| compound | space group | case | functional | electron effective mass [m_e] |
|---|---|---|---|---|
| rhombohedral Sb₂Te₃ | R3̄m | two-dimensional crystal, 1 monolayer | r2SCAN+D4 | 0.11 |